{"compound": "tetragonal Ba3SiO5(001)/cubic BeSe(100) junction, coincidence cell 2", "method": "r2SCAN+rVV10", "interface dipole Δ [eV]": -2.64}
{"compound": "pyrochlore La2Sn2O7(100)/rock-salt KF(100) junction", "method": "r2SCAN+rVV10", "interface dipole Δ [eV]": 1.28}